Computed values

HgCdTe2(11-20) slab (space group R3m), 7.0 Å thick layer by GGA-PBE -> surface energy σ 0.17 J/m²
BaSbCl(010) slab (space group Cc), 5.3 Å thick layer by WC (remark: doubtful: it includes the strain energy of another functional's geometry) -> surface energy σ -0.14 J/m²
FeCo(010) slab (space group Cmmm), 12.1 Å thick layer by RPBE (remark: doubtful: it includes the strain energy of another functional's geometry) -> surface energy σ 2.26 J/m²
GaBAs2(11-20) slab (space group P3m1), 3.7 Å thick layer by GGA-PBE -> surface energy σ 0.27 J/m²
CdZn2S3(100) slab (space group Cmc2_1), 5.9 Å thick layer by SevenNet-l3i5 (machine-learned potential) -> surface energy σ 0.38 J/m²
PtNiGe2 (space group P21/m), (010) surface, 3.6 Å film by SevenNet-0 (machine-learned potential) -> surface energy σ 0.87 J/m²
InN (space group F-43m), (110) surface, 5.3 Å film by GGA-PBE (remark: doubtful: it includes the strain energy of another functional's geometry) -> surface energy σ 1.35 J/m²
ZnMg4O5(001) slab (space group Immm), 7.4 Å thick layer by DFT-LDA -> surface energy σ 2.56 J/m²
TiGeSi(001) slab (space group C2/c), 4.3 Å thick layer by DFT-LDA (remark: doubtful: it includes the strain energy of another functional's geometry) -> surface energy σ 1.88 J/m²
Zn4CdS5(11-20) slab (space group R3m), 3.8 Å thick layer by PET-MAD-S 1.6 (machine-learned potential) -> surface energy σ 0.41 J/m²
VN (space group F-43m), (110) surface, 4.6 Å film by GGA-PBEsol (remark: doubtful: it includes the strain energy of another functional's geometry) -> surface energy σ 1.78 J/m²
chalcopyrite SnMgAs2(110) slab, 4.3 Å thick layer by PET-OMat-S+D3(BJ) (machine-learned potential) -> surface energy σ 0.66 J/m²
C11b tungsten disilicide(110) slab, 6.8 Å thick layer by GGA-PBEsol -> surface energy σ 2.53 J/m²
ZnCdSe2(11-20) slab (space group R3m), 8.3 Å thick layer by PET-OMat-S (machine-learned potential) -> surface energy σ 0.24 J/m²
cubic aluminum antimonide(110) slab, 13.1 Å thick layer by optB86b-vdW (remark: doubtful: it includes the strain energy of another functional's geometry) -> surface energy σ 0.72 J/m²
Ca3BN3(110) slab (space group P4/mmm), 10.1 Å thick layer by GGA-PBE -> surface energy σ 0.58 J/m²